Computed values

| Compound | Symmetry | System | Functional | r2SCAN E_ads(CH4, molecular) [eV] |
|---|---|---|---|---|
| Mg3Hf5O13 | P-1 | (001) face | DFT (r2SCAN) | -0.21 |
| Sc4Ru3Ga | Im-3m | (100) face | DFT (r2SCAN) | -0.14 |
| TiTa6V12WS38 | P-3 | (0001) face | DFT (r2SCAN) | -0.47 |
| HfW2O6 | P21/c | (11-1) face | DFT (r2SCAN) | -0.58 |
| CrTaO4 (chromium tantalate) | P2/c | (11-1) face | DFT (r2SCAN) | -0.22 |
| IrPtSi | F-43m | (111) face | DFT (r2SCAN) | -0.08 |
| Sr11Ta3O18 | P-3 | (11-20) face | DFT (r2SCAN) | -0.22 |
| Zr7N8 | P-1 | (-212) face | DFT (r2SCAN) | -0.16 |
| LuIrIn | P-62m | (11-21) face | DFT (r2SCAN) | -0.18 |
| Pd4Se | P-421c | (100) surface | DFT (r2SCAN) | -0.28 |
| Y8(CN2)3N6 | P-31m | (2-1-12) face | DFT (r2SCAN) | -0.21 |
| YHf2 | P6/mmm | (10-11) face | DFT (r2SCAN) | -0.17 |